- Ca3PdGa3Ge2 (P31m), neutral Ge-on-Pd antisite, 54-atom cell: vdW-DF-cx N(E) within ~0.4 eV of EF 0.268 states/eV per atom
- Nb3VS8 (Imm2): rVV10 N(E) within ~0.4 eV of EF 0.600 states/eV per atom, spin polarization near the Fermi level -12.22 %, maximum spin magnetic moment on a single atom 1.010 μ_B, energy relative to the composition-weighted average of NbS2 and VS2 in their P63/mmc forms 8.009 meV/atom
- MnCu3Te4 (P-43m): DFT (PBEsol) lattice parameter a 5.742 Å, mass density 6.632 g/cc, nearest-neighbor distance averaged over all atoms 2.531 Å, mean separation ⟨d⟩ between copper and its 4 closest neighbors 2.523 Å
- Mg6CdZnO8 (C2/m), neutral O vacancy (site 2 of 4), 32-atom cell, from the pure elements: DFT (PBEsol) formation enthalpy 4.47 eV
- IrNi3B2, (100)-cut slab, about 11 Å thick ({111} on the underlying cubic axes), with Co for the outermost Ir: r2SCAN meta-GGA N(E) within ~0.2 eV of EF 0.460 states/eV per atom, spin polarization near the Fermi level -7.51 %, maximum spin magnetic moment on a single atom 1.750 μ_B
- orthorhombic ruthenium diboride, boron-site sulfur (S_B), 1 in 16: r2SCAN meta-GGA N(E) within ~0.4 eV of EF 0.249 states/eV per atom
- stannite Cu2CdSiTe4 (I-42m, no. 121), copper-site scandium (Sc_Cu), 1 in 8: r2SCAN meta-GGA lattice parameter a 6.202 Å, c 12.04 Å, average nearest-neighbor distance at the 4-coordinate dopant site 2.800 Å, relative change in volume per atom 3.375 %
- lithium borocarbide (LiBC) (P63/mmc, no. 194), (11-20) face, 5.5 Å film: HSE06@PBE electron affinity 2.99 eV
- Pd3NiCu2 (P4/mmm, no. 123), neutral nitrogen interstitial (N_i), 24-atom cell: r2SCAN meta-GGA N(E) within ~0.4 eV of EF 0.639 states/eV per atom, spin polarization near the Fermi level -29.19 %, total spin magnetic moment of the cell 2.735 μ_B, maximum spin magnetic moment on a single atom 0.989 μ_B
- WNi3Pt3Cu5 (Cm, no. 8): DFT (PBEsol) volume per atom 12.5 Å3/atom
- Mg4Cd4S2AsTe5 (C2, no. 5), far pair: DFT (PBEsol) (remark: doubtful: the moment doesn't fit the electron count, so bands are partly filled on this k-mesh) total spin magnetic moment of the cell 1.454 μ_B, maximum spin magnetic moment on a single atom 0.272 μ_B
- BaAu2Sn (R-3m, no. 166), (11-20) face, 11.9 Å film: DFT (PBEsol) N(E) within ~0.2 eV of EF 0.478 states/eV per atom
- Rb3RhH6 (Fm-3m, no. 225): HISS calculated smallest direct gap 5.200 eV
- Ca5Ir2Bi (Fmmm), neutral Ir-on-Ca antisite (14-fold site), 32-atom cell, from the pure elements: DFT (PBEsol) formation enthalpy 1.40 eV
- In2Ga6As5Sb3 (P3m1, no. 156), arsenic-site sulfur (S_As) (site 3 of 5), 1 in 15: DFT (PBEsol) (remark: doubtful) total spin magnetic moment of the cell 0.497 μ_B, maximum spin magnetic moment on a single atom 0.038 μ_B
- BaAsF (Cmcm, no. 63), (001) face, 6.5 Å film: optPBE-vdW VBM depth below vacuum 3.38 eV
- RuFeAl2 (Fm-3m, no. 225), (110) face, 6.2 Å film: DFT (PBEsol) surface energy γ 2.36 J m⁻²
- Ta4FeRh (P4/mcc, no. 124): PBEsol+DMFT calculated E_gap 0.00 eV
- FeCo2Pt3Ni2 (P4mm, no. 99), (110) face, 3.8 Å film: DFT (PBEsol) WF 5.25 eV
- Ag6Al (R-3, no. 148), (11-20) face, 7.6 Å film: HSE06 hybrid DFT N(E) within ~0.2 eV of EF 0.295 states/eV per atom
- chalcopyrite CuBSe2 (I-42d, no. 122), copper-site tungsten (W_Cu), 1 in 8: BEEF-vdW total spin magnetic moment of the cell 0.999 μ_B, maximum spin magnetic moment on a single atom 0.493 μ_B
- Sr10Bi4O3 (I4/mmm, no. 139), neutral vacant strontium site (Va_Sr) (site 2 of 4), 34-atom cell, from the pure elements: r2SCAN meta-GGA formation enthalpy -0.94 eV
- Fe5Al4Si (P4/mmm, no. 123): DFT (PBEsol) net magnetic moment μ 0.25 μB/atom
- CoPtAl2 (P21, no. 4): HSEsol net magnetic moment μ 0.27 μB/atom
- Fe4Pt3Pd2 (C2/m, no. 12): TM N(E) within ~0.2 eV of EF 0.725 states/eV per atom, spin polarization near the Fermi level -61.50 %, maximum spin magnetic moment on a single atom 3.075 μ_B
- TiSnPt2S8 (P2/m), neutral S-on-Pt antisite (site 2 of 2), 24-atom cell, from the pure elements: rVV10 formation enthalpy 2.28 eV
- chalcopyrite CdGeAs2 (I-42d), Ag substituting for Cd, 1 in 10: DFT (PBEsol) calculated E_LUMO − E_HOMO 0.000 eV
- SrMg6Au4 (P-6m2), neutral Au vacancy (9-fold site), 33-atom cell, from the pure elements: r2SCAN+SOC (remark: doubtful: it includes the strain energy of another functional's geometry) formation enthalpy 2.31 eV
- ZnCdSn2As3Sb (P1, no. 1): r2SCAN meta-GGA volume per atom 28.3 Å3/atom
- Ni7PdCu4Sn4 (Pmmm): DFT (PBEsol) volume per atom 13.1 Å3/atom
- NpCo2Si2 (I4/mmm, no. 139), silicon-site germanium (Ge_Si), 1 in 10: DFT (PBEsol) (remark: not the ground state) N(E) within ~0.4 eV of EF 1.686 states/eV per atom, spin polarization near the Fermi level 61.69 %, total spin magnetic moment of the cell 18.94 μ_B, maximum spin magnetic moment on a single atom 3.162 μ_B
- NiCu2Al3 (P4/mmm, no. 123): r2SCAN meta-GGA N(E) within ~0.4 eV of EF 0.212 states/eV per atom